DFT results

Q: What does a learned potential, on a structure that the potential relaxed and DFT didn't give for InMg$_{2}$N (P6$_{3}$/mmc, #194)?
A: The MLIP-relaxed volume (no DFT relaxation) is 17.75 Å^3/atom, the MLIP formation energy (MLIP-relaxed structure, no DFT relaxation) is -0.476 eV/atom and the energy relative to competing phases from a machine-learning potential, on a geometry optimized with the potential but not with DFT is 118 meV/atom.

Task: estimate the a learned potential, on a structure that the potential relaxed and DFT didn't result for AgAs$_{6}$Pt$_{2}$Rh$_{3}$Se$_{6}$ (P$\bar{3}$, #147).
Answer: MLIP-relaxed volume (no DFT relaxation) 18.17 Å^3/atom, MLIP formation energy (MLIP-relaxed structure, no DFT relaxation) -0.490 eV/atom and energy relative to competing phases from a machine-learning potential, on a geometry optimized with the potential but not with DFT 61 meV/atom

Task: estimate the a learned potential, on a structure that the potential relaxed and DFT didn't result for ErLi$_{5}$O$_{4}$ (P2/m, #10).
Answer: MLIP-relaxed volume (no DFT relaxation) 9.55 Å^3/atom, MLIP formation energy (MLIP-relaxed structure, no DFT relaxation) -2.524 eV/atom and energy relative to competing phases from a machine-learning potential, on a geometry optimized with the potential but not with DFT 36 meV/atom